At the PBEsol level, wurtzite GaN with Be on 8.33% of the cation sites and Ge on 8.33% of the cation sites (stress-free, one quasi-random Ga40Be4Ge4N48 cell, lowest unconstrained path found for polarization reversal in 48 formula units) (remark: not checked against measurements) shows a polarization reversal barrier of 104.4 meV per formula unit.
At the r²SCAN on HSE06 geometries level, the Hf(Si)–Si(N) center in β-silicon nitride (charge -2, spin 1/2, on the N site with 3 Si at a mean 1.74 Å, about C1 symmetry, nucleus: Si with 1 N at 2.21 Å and 2 Si at 2.39 to 2.46 Å, part of the defect and with the most spin) shows a site spin magnetisation (Voronoi-cell integration) of 0.304 electrons.
According to HSE06, the O(C)–Va(C) center in 4H-silicon carbide (hk configuration on C sites, total magnetic moment 1 μ_B for q = +1 and 0 μ_B for q = 0) has a configuration coordinate displacement ΔQ for the +1/0 transition of 1.26 amu^½ Å and a max. atomic displacement, +1/0 of 0.18 Å.
At the r²SCAN level, S on O's site next to Zr on Hf's site in monoclinic HfO2 (P21/c) (in its lowest form at each charge) (remark: the supercell may bias an open shell's anisotropy; not checked against measurements) shows a lowest of the three principal elastic dipole components, charge -1, Fermi level pinned to the VBM (positive = lattice dilation) of 2.4 eV, an intermediate principal value of the force dipole tensor (elastic dipole, positive for dilation of the crystal) in the -1 charge state, E_F at the valence band top of 12.4 eV and a highest elastic dipole principal value for the defect with charge -1, Fermi level at the top of the valence band (expansion positive) of 22.9 eV.
At the r²SCAN level, the La(Hf)–Si(Hf) center in HfSiO4 (hafnium silicate) (I4_1/amd) (charge -1, atom: Si with 5 O at 1.72 to 1.84 Å, part of the defect) shows a ground-state Bader charge of Si of 3.21 e and a Δq_Bader(Si) relative to the pristine bulk of 0.02 e.
According to HSE06 + transition-state theory with a kT/h prefactor, a Si dangling bond (backed by two Si and one Ge, a centre of the Pb family) near the interface of SiO2/Si0.75Ge0.25(001) interface with the Si0.75Ge0.25 strained to Si (0.9 Å into the Si0.75Ge0.25 from interface 1, total charge 0, reaction: Si-F + H2O → Si-OH + HF) (remark: one path at one site in one model; not checked against measurements) has a base-10 logarithm of the reverse rate constant (s⁻¹) including zero-point energy at 125 °C of 1.6 and a base-10 logarithm of the reverse rate constant (s⁻¹) including zero-point energy at 400 °C of 6.5.
According to RPBE, InAs (indium arsenide) (F-43m) (under (110)[001] shear, all other stress components relaxed) has a Cauchy shear stress τ under 1.4% shear deformation of 0.47 GPa, a Cauchy shear stress τ under 3.5% shear deformation of 1.12 GPa, a Cauchy shear stress τ under 7% shear deformation of 2.24 GPa, a Cauchy shear stress τ under 10.5% shear deformation of 3.33 GPa, a Cauchy shear stress τ under 14% shear deformation of 4.37 GPa and a Cauchy shear stress τ under 17.5% shear deformation of 5.31 GPa.
According to r²SCAN-D4/SMD//B3LYP-D4, the NH3-assisted Zr-O hydrolysis step in aqueous etching of ZrO2 (modeled by the Zr(OH)3-OZr(OH)3 cluster) (extra explicit H2O: 3, etchant: 1 mol/L, reaction type: hydrolysis) (remark: this method missed its lab check; includes the metal's uptake of water; the metal may hold too few waters; forms with a further bridge, which can be much lower, were left out) has a ΔG of the reactant complex vs. separated reactants (25 °C) of -91.7 kJ/mol and a ΔG(separated reactants → product complex) at 25 °C of -51.6 kJ/mol.
At the r²SCAN+rVV10 level, the reaction Ta-O + H2S → Ta-SH + H-O of one molecule with one Ta-O bond in Ta2O5 in the amorphous state (one representative site, d(Ta–O) = 2.02 Å, ∠Ta–O–Ta = 167°, attacked Ta bound to 6 O, leaving O to 2 Ta) (remark: a learned potential made the glass; the attacked bond doesn't fully break) shows a zero-point energy (ZPE) contribution to the transition state energy, referenced to the isolated molecule and the empty glass of 0.04 eV.
At the r²SCAN level, wurtzite-structure Zn0.67Mg0.33O with 4.17% cation-site occupancy by aluminum and 2.08% charge-compensating metal-site vacancies (zero stress, single Zn29Mg16Al2O48 SQS, homogeneous polarization switching via the nonpolar h-BN-like phase) shows a half the switched polarization along c of 81.8 μC cm⁻².
According to HSE06 on r²SCAN geometries, a Ga atom (bonded to 5 O; to 4 O without the defect; 2.72 Å from the defect) at interstitial H (charge +1; as a hydroxyl; nearest metals Ga at 2.4 Å, Ga at 2.7 Å, Ga at 2.7 Å, Ga at 3.4 Å and In at 3.5 Å) in amorphous indium gallium zinc oxide with an atomic ratio of In:Ga:Zn = 2:3:1 (remark: such values missed their lab check; a learned potential made the glass) has a C_Q (e²qQ/h) of ⁷¹Ga of 25.1 MHz.
At the PBEsol on r²SCAN geometries level, an extra Rh atom in amorphous GeO2 (Fermi level at mid-gap) (remark: not checked against measurements; a learned potential made the glass; this method may prefer other sites) shows a minimum-energy charge state q of 1 e.
According to PBEsol, the band of the antisymmetric deformation of CH3 bonded to Ir (mixed with the umbrella of CH3 bonded to N; antisymmetric deformation of CH3 bonded to Si; 2 modes per cell) at the reacting site after the step SiMe3* → SiMe2* + Me* (earlier: SiMe3(NMe2) dissociates at its bond to NMe2) on bare Ir(111) (1.0 nm² cell) (remark: not checked against measurements; the product may have lower forms) has an IR intensity per cell with the field normal to the surface of 1.5 km/mol.
At the one-shot HSE06 on r²SCAN+rVV10 orbitals and geometries level, a free-standing (101) film of 5 cation layers cut from tetragonal (P42/nmc) Hf0.5Zr0.5O2 (indexed on a 3.6 × 3.6 × 5.2 Å cell, Hf and Zr in alternate planes, with 3 NH3 taken up on each face per 45 Å² cell) (remark: not checked against measurements; it may have no barrier to the lower form; sensitive to the arrangement of H; only metastable; the k-mesh can miss a band edge) shows an electron affinity E_ea of the termination with the higher vacuum energy of 0.76 eV.
At the HSE06 level, the Ti(Zr)–Va(O) center in monoclinic zirconia (P2_1/c) (q = +1, S = 1/2, 3-fold coordinated O site with a mean Zr–O distance of 2.09 Å, approximate C1 symmetry) shows a net spin magnetization summed over all O sites of 0.09 electrons, a net spin magnetization summed over all Ti sites of 0.87 electrons and a net spin magnetization summed over all Zr sites of 0.04 electrons.
At the RPBE ΔSCF on r²SCAN+rVV10 geometries level, an O atom (bonded to 2 Si and Co of the surface) of reacted RuO4 (split into O3Ru (on Co and Si) and O (on Co and Si)) on clean Si-Co-Si trilayer-terminated CoSi2(111) (adsorption density 0.91 nm⁻²) (remark: not checked against measurements; other products may be lower) shows a ΔBE(O 1s) vs. O bonded to Ru in RuO4(g) (adsorbate-free surface work function Φ added) of -3.47 eV.
According to RPBE + defect scattering theory, the N(i)–Va(Al) center in CuAl (C2/m) (vacant Al 4i site, closest neighbor Cu (2.43 Å), cell angle β = 125°) (remark: not checked against measurements; less reliable, as a host atom has left its site; probably only metastable against splitting into two defects) has a direction-averaged residual resistivity per atomic percent in the dilute limit of 23.2 μΩ cm per at.%.
At the r²SCAN+rVV10//rev-vdW-DF2 level, the reaction NiCp(NO)* → Ni(NO)* + (Cp)* on Si-terminated NiSi2(111) precovered with 5.2 I per nm² (periodic surface cell of 1.15 square nanometres) (remark: the same calculation in rev-vdW-DF2 missed its lab check on clean surfaces' barriers) shows a transition-state energy referenced to the vapour-phase reactant of -0.17 eV.
According to r²SCAN ΔSCF on HSE06 geometries, a Si atom (bonded to 2 O at 1.61 to 1.62 Å, 1 N at 1.70 Å and 1 Si at 2.33 Å; bonded to the added N; 1.3 Å into the amorphous SiO2 from the interface) at a Si dangling bond (backed by two O and one Si) with added NH2 (charge 0; 1.7 Å into the amorphous SiO2 from the interface) in a stack of Si(110)–SiO2 interface (remark: atoms' shifts narrowly missed their lab check; one small model of the interface; the frozen core made Si's shifts 12% too large in test molecules) has a Si 2p core-level shift relative to the same atom in the defect-free structure of 0.12 eV.
According to PBEsol on HSE06 geometries, C on N's site next to a vacancy of B in BN (F-43m) (charge 0, spin 1, about C3v symmetry, nucleus: B with 4 N at 1.53 to 1.58 Å, 1.53 Å from the atom with the most spin, mean of 6 alike) (remark: the sign means little, as η is near 1) has a ¹¹B quadrupolar coupling constant C_Q of 0.34 MHz.
At the B3LYP-D4/C-PCM with 12 explicit outer waters level, [Sn(NH2OH)2(H2O)2]²⁺ in aqueous solution (seesaw, singlet, ligand bound by 2 O on N, protonated at amine N ×2; ligand, in any protonation state: hydroxylamine) shows a mean bond length from Sn to the ligand's O on N of 2.212 Å, an average Sn–OH₂ bond length of 2.486 Å, a number of hydrogen bonds donated to outer-sphere water molecules of 8 and a number of H-bonds accepted from outer-shell waters of 3.
At the HSE06 on r²SCAN+rVV10 geometries level, gallium-doped ZrO2, monoclinic P21/c polymorph, 12.5% cation-site substitution, 3.12% of O sites vacant as compensation (Zr28Ga4O62 SQS supercell, one configuration, matched to the polar phase's (001) plane at 0% biaxial strain, own lowest-energy orientation) (remark: not checked against measurements; the polar phase is strongly distorted) shows an energy relative to the polar orthorhombic Pca2_1 film of -20.5 meV per formula unit.
According to r²SCAN molecular dynamics, the recoil ejection of O from the surface of Pt(111), with a quarter layer of O in fcc hollows (2×2) (kick along the outward normal to the O atom, which has 3 O-Pt bonds to the surface and is outermost, 1.07 nm² cell at 0 K, one trajectory after a recoil of 4.428 eV) has an E_kin,⊥ of the O atom at 7.76 fs of 3.10 eV, an E_kin,⊥ of the O atom at 18.26 fs of 1.33 eV, an E_kin,⊥ of the O atom at 34.55 fs of 0.55 eV and an E_kin,⊥ of the O atom at 55.55 fs of 0.28 eV.
According to LAK on r²SCAN geometries, selenium-doped β-Ga2O3 (C2/m) at a doping level of 6.3×10²⁰ cm⁻³ (1.11% of the oxygen sites) (periodic neutral dopants, site beside 3 Ga (1 of them tetrahedral), r2SCAN lattice of the undoped material, SOC not included) (remark: not checked against measurements) has a theoretical centre of gravity of the lowest impurity band in the gap above the valence-band edge of 0.20 eV, a theoretical minimum energy of the lowest impurity band in the band gap, measured from the valence band maximum of 0.18 eV, a theoretical upper edge of the lowest impurity band in the forbidden gap relative to the valence-band top of 0.22 eV, a filling of the lowest impurity band in the gap of 100 %, a PDOS weight on Se of the lowest in-gap impurity state of 21 % and a localization on the atoms neighbouring Se of the lowest in-gap impurity band of 8 %.
According to transition-state theory on r²SCAN+rVV10, the etch step *TiF3 + HF(g) → *TiF3-F + H (on 1 OH) (HF splitting its H-F bond; once the site has reacted with 3 HF) on bare anatase TiO2(001) (in-plane supercell area: 1.28 nm2) (remark: not checked against measurements; the surface is metastable, as it has a lower form) has a log10(rate/s⁻¹) per free site, from the gas at 1 Torr and 600 °C of 4.9, a log10(k/s⁻¹) from the adsorbed state at 25 °C of 8.9, a log10(k/s⁻¹) from the adsorbed state at 250 °C of 10.5 and a log10(k/s⁻¹) from the adsorbed state at 600 °C of 11.3.
According to BEEF-vdW on rev-vdW-DF2 geometries, an ordered monolayer of the carboxylic acid C7H6O2 (R-COOH → RCOO* + H*, R = phenyl, H* on a surface anion) on bare ZnO(10-10) in the wurtzite structure (grafting density 2.39 molecules/nm², 2 per simulation cell) (remark: not checked against measurements) has an energy of reaction per attached molecule starting from the unfunctionalised substrate and the gas (negative if downhill) of -2.35 eV.
At the HSE06 on r²SCAN geometries level, an O atom (bonded to 2 In and 1 Zn; 2.59 Å from the defect) at interstitial H (charge -1; as a hydroxyl; nearest metals Zn at 2.5 Å, In at 2.6 Å, In at 2.6 Å, Ga at 2.6 Å and In at 2.9 Å) in amorphous indium gallium zinc oxide with an atomic ratio of In:Ga:Zn = 3:1:1 (remark: such values missed their lab check; a learned potential made the glass; metals trap two of the electrons, and in HSE06 such forms are almost never as stable as charge +1; includes a lasting rearrangement of the glass) shows a ¹⁷O quadrupole coupling constant (C_Q) of 3.70 MHz.
At the HSE06 ΔSCF on r²SCAN+rVV10 geometries level, a Cl atom (in ClMoO2; bonded to Mo) of the adsorbed product of the step Ge-H* + MoO2Cl2 → Ge-MoO2Cl* + HCl on Ge(111), with one H on each top Ge atom (coverage 0.80 per nm²) (remark: its lab check passed, but had no case like this; the product may have lower forms; less sure, as electrons probably drifted into a level that the hole pulls down) shows a Cl 2p3/2 binding energy (referenced to the vacuum level of the adsorbate-free surface, calibrated to one measured line) of 204.07 eV.
According to r²SCAN ΔSCF, the Na(Cu)–Na(Cu) center in cuprite cuprous oxide (charge 0, atom: Na with 4 O at 2.20 to 2.38 Å and 3 Cu at 2.64 to 2.79 Å, part of the defect) (remark: such values missed their lab check, which had only other elements) has a Na 1s binding energy minus that of sodium substituting for copper in charge state 0 of 0.10 eV, a Na 1s BE shift due to initial-state effects, relative to the Na-on-Cu defect at q = 0 of 0.06 eV and a final-state screening term in ΔE_B(Na 1s) relative to Na_Cu(q = 0) of 0.04 eV.
At the G0W0@ωB97X-D3(BJ)//ωB97X-D3(BJ) level, gaseous TiCl3(OPh) (name: trichloro(phenoxo)titanium) (remark: not checked against measurements) shows an ionisation energy of occupied level 1, counted from the highest, degenerate levels grouped of 9.2 eV, an ionisation energy of occupied level 2, counted from the highest, degenerate levels grouped of 9.8 eV, an ionisation energy of occupied level 3, counted from the highest, degenerate levels grouped of 11.5 eV, an ionisation energy of occupied level 4, counted from the highest, degenerate levels grouped of 11.5 eV, an ionisation energy of occupied level 5, counted from the highest, degenerate levels grouped of 11.8 eV and an ionisation energy of occupied level 6, counted from the highest, degenerate levels grouped of 12.4 eV.
At the PBEsol level, the band of the Al-O stretch of OH bonded to two Al (one mode per cell) at the reacting site after the step O-H* + O-SiMe2(NMe2)* → (O)2SiMe2* + HNMe2 (earlier: SiMe2(NMe2)2 binds at O-H and loses NMe2 as HNMe2) on hydroxylated α-Al2O3(0001) (15.3 bridging OH/nm²) (slab model with a cell area of 1.4 nm²) (remark: the product may have lower forms) shows an average interatomic distance in the bonds that stretch of 1.824 Å.
At the rev-vdW-DF2 level, F* on Si-terminated ZrSi2(021) (axes c < a < b, 1.6×10¹⁴ F atoms/cm², most stable site) shows a lowest of three vibrational eigenfrequencies with only the F atom free to move of 159 1/cm, an intermediate frequency among the three frozen-host vibrational modes of the fluorine atom of 191 1/cm and a highest of the three vibrational frequencies of F (host atoms fixed) of 469 1/cm.